Calculated properties

Within r2SCAN, TiCo (Cmcm) is found to have a volume of 13.0 Å^3/atom.

Within HSE06, SrPb2F6 (Immm) is found to have a volume of 17.2 Å^3/atom.

IrPd3Yb2 (R-3m) was studied in SevenNet-l3i5 (machine-learned potential), where its volume equals 18.5 Å^3/atom.

Ni2Co2Ce3LaN2 (Fmmm) was studied in PBEsol, where its volume equals 17.1 Å^3/atom.